First-principles data

GaN, Fe_Ga–Sc_Ga, charge +1, spin 2, about C1 symmetry, nucleus: Ga with 4 N at 1.92 to 1.97 Å, 3.24 Å from the atom with the most spin by DFT-HSE06 (remark: the isotropic part lacks core polarization) => principal ⁶⁹Ga hyperfine value (smallest in size) 14.0 MHz, principal ⁶⁹Ga hyperfine value (middle in size) 14.6 MHz, principal ⁶⁹Ga hyperfine value (largest in size) 19.4 MHz